Compound	Symmetry	Method	Result	experiment
Tb6IrI10	P-1	r2SCAN+rVV10	density-of-states mass of the electrons 2.79 mₑ; density-of-states mass of the holes 2.15 mₑ; electrons' least distance to the next band, among the states near their edge 0.72 eV; electron mass in the lightest direction 1.81 mₑ; electron mass in the heaviest direction 8.62 mₑ; distance from the electrons' edge to the other spin's 0.73 eV	-
orthorhombic LiDyO2	Pnma, #62	r2SCAN+rVV10	density-of-states mass of the electrons 1.33 mₑ; density-of-states mass of the holes 7.93 mₑ; electrons' least distance to the next band, among the states near their edge 0.00 eV; electron mass in the lightest direction 0.54 mₑ; electron mass in the heaviest direction 2.95 mₑ; distance from the electrons' edge to the other spin's 0.00 eV	-
LiCa2Mg12Ni4AlO20	Cm	r2SCAN+U+rVV10, without spin-orbit coupling, at 300 K	density-of-states mass of the electrons 3.39 mₑ; density-of-states mass of the holes 4.29 mₑ	-
Cu3GaAl8O15	P1	r2SCAN	density-of-states mass of the electrons 0.65 mₑ; density-of-states mass of the holes 8.74 mₑ; electrons' least distance to the next band, among the states near their edge 1.05 eV; electron mass in the lightest direction 0.46 mₑ; electron mass in the heaviest direction 0.83 mₑ; electrons' distance to the next band at their edge 1.27 eV	-
monoclinic BeGaSiN3	P2_1, #4	a calculation of effective masses (r2SCAN on HSE06's structure, without spin-orbit coupling)	density-of-states mass of the electrons 0.39 mₑ; density-of-states mass of the holes 1.93 mₑ; mean hole mass 1.51 mₑ; electrons' least distance to the next band, among the states near their edge 0.89 eV; electron mass in the lightest direction 0.37 mₑ; electron mass in the heaviest direction 0.43 mₑ	-
rhombohedral HgSn(BO3)2	R-3, #148	r2SCAN+rVV10	density-of-states mass of the electrons 0.45 mₑ; density-of-states mass of the holes 5.63 mₑ; electrons' least distance to the next band, among the states near their edge 3.32 eV; electron mass in the lightest direction 0.39 mₑ; electron mass in the heaviest direction 0.65 mₑ; distance from the electrons' edge to the other spin's 0.00 eV	-
orthorhombic InVI3	Cmcm, #63	r2SCAN+rVV10	density-of-states mass of the electrons 2.21 mₑ; density-of-states mass of the holes 1.58 mₑ; electrons' least distance to the next band, among the states near their edge 0.21 eV; electron mass in the lightest direction 0.72 mₑ; electron mass in the heaviest direction 4.50 mₑ; distance from the electrons' edge to the other spin's 0.59 eV	-
monoclinic AgBO2 (silver metaborate)	Cc, #9	r2SCAN	density-of-states mass of the electrons 0.88 mₑ; density-of-states mass of the holes 1.77 mₑ; electrons' least distance to the next band, among the states near their edge 2.40 eV; electron mass in the lightest direction 0.65 mₑ; electron mass in the heaviest direction 1.30 mₑ; distance from the electrons' edge to the other spin's 0.00 eV	-
rhombohedral LiZnSnSbO6	R3, #146	r2SCAN+rVV10	density-of-states mass of the electrons 0.31 mₑ; density-of-states mass of the holes 4.63 mₑ; electrons' least distance to the next band, among the states near their edge 4.27 eV; electron mass in the lightest direction 0.31 mₑ; electron mass in the heaviest direction 0.33 mₑ; distance from the electrons' edge to the other spin's 0.00 eV	-
8H-silicon carbide	-	a calculation of effective masses (r2SCAN on HSE06's structure, without spin-orbit coupling)	density-of-states mass of the electrons 0.84 mₑ; density-of-states mass of the holes 2.12 mₑ; mean hole mass 1.26 mₑ; electrons' least distance to the next band, among the states near their edge 0.16 eV; electron mass in the lightest direction 0.35 mₑ; electron mass in the heaviest direction 0.42 mₑ	SiC (alpha, wurtzite, P63mc): electron mass = 0.6 m_e (300 K); SiC (α, P63mc): hole mass = 1 m_e (weighted average)
tetragonal Mg4MnO5	I4/m, #87	r2SCAN+rVV10	density-of-states mass of the electrons 0.36 mₑ; density-of-states mass of the holes 13.04 mₑ; electrons' least distance to the next band, among the states near their edge 0.64 eV; electron mass in the lightest direction 0.36 mₑ; electron mass in the heaviest direction 0.37 mₑ; distance from the electrons' edge to the other spin's 0.00 eV	-
rhombohedral Si2(CN2)3	R-3c, #167	a calculation of effective masses (r2SCAN on HSE06's structure, without spin-orbit coupling)	density-of-states mass of the electrons 2.54 mₑ; density-of-states mass of the holes 0.93 mₑ; mean hole mass 0.96 mₑ; electrons' least distance to the next band, among the states near their edge 0.04 eV; electron mass in the lightest direction 0.73 mₑ; electron mass in the heaviest direction 1.31 mₑ	-
monoclinic CaMg7Ni2O10	C2/m, #12	r2SCAN, without spin-orbit coupling, at 300 K	density-of-states mass of the electrons 4.36 mₑ; density-of-states mass of the holes 24.26 mₑ	-
Mg35Mn4GeO40	Cm	r2SCAN+U, without spin-orbit coupling, at 300 K	density-of-states mass of the electrons 8.20 mₑ; density-of-states mass of the holes 14.73 mₑ	-
Na4MoO4Te	P-42m	r2SCAN+rVV10	density-of-states mass of the electrons 0.45 mₑ; density-of-states mass of the holes 5.38 mₑ; electrons' least distance to the next band, among the states near their edge 0.33 eV; electron mass in the lightest direction 0.39 mₑ; electron mass in the heaviest direction 0.63 mₑ; distance from the electrons' edge to the other spin's 0.00 eV	-
orthorhombic ZnBeS2	Pca2_1, #29	r2SCAN	density-of-states mass of the electrons 0.52 mₑ; density-of-states mass of the holes 1.48 mₑ; electrons' least distance to the next band, among the states near their edge 0.08 eV; electron mass in the lightest direction 0.35 mₑ; electron mass in the heaviest direction 1.13 mₑ; distance from the electrons' edge to the other spin's 0.00 eV	-
α-gallium fluoride	-	r2SCAN	density-of-states mass of the electrons 0.52 mₑ; density-of-states mass of the holes 18.24 mₑ; electron mass in the lightest direction 0.48 mₑ; electron mass in the heaviest direction 0.54 mₑ; distance from the electrons' edge to the other spin's 0.00 eV; holes' least distance to the next band, among the states near their edge 0.00 eV	-
trigonal Cs2PrTe2I	P-3m1, #164	r2SCAN+rVV10	density-of-states mass of the electrons 2.05 mₑ; density-of-states mass of the holes 1.87 mₑ; electrons' least distance to the next band, among the states near their edge 1.36 eV; electron mass in the lightest direction 0.49 mₑ; electron mass in the heaviest direction 3.83 mₑ; distance from the electrons' edge to the other spin's 0.00 eV	-
Zn2Sb(BO3)3	P-3c1	r2SCAN+rVV10	density-of-states mass of the electrons 0.93 mₑ; density-of-states mass of the holes 4.83 mₑ; electrons' least distance to the next band, among the states near their edge 0.00 eV; electron mass in the lightest direction 0.56 mₑ; electron mass in the heaviest direction 3.23 mₑ; distance from the electrons' edge to the other spin's 0.00 eV	-
cubic perovskite strontium metasilicate	-	r2SCAN	density-of-states mass of the electrons 0.34 mₑ; density-of-states mass of the holes 4.28 mₑ; electrons' least distance to the next band, among the states near their edge 2.62 eV; electron mass in the lightest direction 0.34 mₑ; electron mass in the heaviest direction 0.34 mₑ; distance from the electrons' edge to the other spin's 0.00 eV	-
monoclinic Na2Bi2HfTi2O10	P2_1/c, #14	r2SCAN+rVV10	density-of-states mass of the electrons 3.22 mₑ; density-of-states mass of the holes 13.11 mₑ; electrons' least distance to the next band, among the states near their edge 0.00 eV; electron mass in the lightest direction 0.83 mₑ; distance from the electrons' edge to the other spin's 0.00 eV; electrons' distance to the next band at their edge 0.00 eV	-
orthorhombic TlHo3(AsO4)4	Pmmn, #59	r2SCAN+rVV10	density-of-states mass of the electrons 0.56 mₑ; density-of-states mass of the holes 5.72 mₑ; electrons' least distance to the next band, among the states near their edge 0.16 eV; electron mass in the lightest direction 0.44 mₑ; electron mass in the heaviest direction 0.72 mₑ; distance from the electrons' edge to the other spin's 0.00 eV	-
monoclinic Ag16Cd7PdSi8Se24S8	Cm, #8	r2SCAN, without spin-orbit coupling, at 300 K	density-of-states mass of the electrons 0.62 mₑ; density-of-states mass of the holes 1.66 mₑ	-
tetragonal Li6CaTe4	P4_2/nmc, #137	r2SCAN	density-of-states mass of the electrons 0.64 mₑ; density-of-states mass of the holes 3.57 mₑ; mean hole mass in r2SCAN 1.85 mₑ; electrons' least distance to the next band, among the states near their edge 0.00 eV; electron mass in the lightest direction 0.45 mₑ; electron mass in the heaviest direction 0.56 mₑ	-
rhombohedral BaSrCdMoO6	R-3, #148	r2SCAN+rVV10	density-of-states mass of the electrons 6.84 mₑ; density-of-states mass of the holes 4.82 mₑ; electrons' least distance to the next band, among the states near their edge 0.02 eV; electron mass in the lightest direction 3.64 mₑ; electron mass in the heaviest direction 4.24 mₑ; distance from the electrons' edge to the other spin's 0.00 eV	-
monoclinic Ga(SO4)F	C2/c, #15	r2SCAN+rVV10	density-of-states mass of the electrons 0.60 mₑ; density-of-states mass of the holes 3.60 mₑ; electrons' least distance to the next band, among the states near their edge 1.92 eV; electron mass in the lightest direction 0.58 mₑ; electron mass in the heaviest direction 0.62 mₑ; distance from the electrons' edge to the other spin's 0.00 eV	-
orthorhombic BeSiN2 (beryllium silicon nitride)	Pca2_1, #29	r2SCAN	density-of-states mass of the electrons 1.00 mₑ; density-of-states mass of the holes 1.79 mₑ; electrons' least distance to the next band, among the states near their edge 0.19 eV; electron mass in the lightest direction 0.44 mₑ; electron mass in the heaviest direction 0.90 mₑ; distance from the electrons' edge to the other spin's 0.00 eV	-
γ-silicon nitride	-	r2SCAN+rVV10	density-of-states mass of the electrons 0.83 mₑ; density-of-states mass of the holes 7.13 mₑ; electrons' least distance to the next band, among the states near their edge 0.00 eV; electron mass in the lightest direction 0.40 mₑ; electron mass in the heaviest direction 0.40 mₑ; distance from the electrons' edge to the other spin's 0.00 eV	Si3N4 (amorphous): electron mass = 0.5 m_e (film, approximate value)
tetragonal Ag2MgGeS4	I-4, #82	r2SCAN	density-of-states mass of the electrons 0.23 mₑ; density-of-states mass of the holes 4.65 mₑ; electrons' least distance to the next band, among the states near their edge 1.33 eV; electron mass in the lightest direction 0.24 mₑ; electron mass in the heaviest direction 0.24 mₑ; distance from the electrons' edge to the other spin's 0.00 eV	-
CaFe2O4-type BaLa2O4	-	a calculation of effective masses (r2SCAN on HSE06's structure, without spin-orbit coupling)	density-of-states mass of the electrons 0.92 mₑ; density-of-states mass of the holes 7.70 mₑ; mean hole mass 4.27 mₑ; electrons' least distance to the next band, among the states near their edge 0.25 eV; electron mass in the lightest direction 0.63 mₑ; electron mass in the heaviest direction 1.34 mₑ	-
orthorhombic Ga(NH2)F2	P2_12_12_1, #19	r2SCAN	density-of-states mass of the electrons 0.48 mₑ; density-of-states mass of the holes 1.66 mₑ; electrons' least distance to the next band, among the states near their edge 2.15 eV; electron mass in the lightest direction 0.46 mₑ; electron mass in the heaviest direction 0.53 mₑ; distance from the electrons' edge to the other spin's 0.00 eV	-
Na2Bi2Ti3O10	Pc	r2SCAN+rVV10	density-of-states mass of the electrons 2.14 mₑ; density-of-states mass of the holes 13.40 mₑ; electrons' least distance to the next band, among the states near their edge 0.06 eV; electron mass in the lightest direction 0.91 mₑ; distance from the electrons' edge to the other spin's 0.00 eV; electrons' distance to the next band at their edge 0.08 eV	-